Calculated properties

1. a-HfO2 functionalized with OH at 6.7 groups/nm², C atom (in a molecule with no bond to the surface; bonded to 3 H and Si; one of 6 alike) of intact adsorbed SiMe3(NHSiMe3), 0.84 nm⁻² coverage: PBEsol ΔSCF on r2SCAN+rVV10 geometries (remark: its lab check passed, but had no case like this; one small patch, and a learned potential made the glass) C 1s core ionization energy (relative to the vacuum level of the surface with no adsorbate, calibrated using one experimental peak) 288.73 eV
2. amorphous Si3N4 with areal densities of 4.3 × 10¹⁴ NH2/cm² and 4.3 × 10¹⁴ NH/cm², C atom (in a molecule with no bond to the surface; bonded to H, O and 2 C) of intact adsorbed iPrOH, 0.86 nm⁻² coverage: HSE06 ΔSCF on r2SCAN+rVV10 geometries (remark: its lab check passed, but had no case like this; one small patch, and a learned potential made the glass; the surface is metastable, as it has a lower form) C 1s core ionization energy (relative to the vacuum level of the surface with no adsorbate, calibrated using one experimental peak) 290.83 eV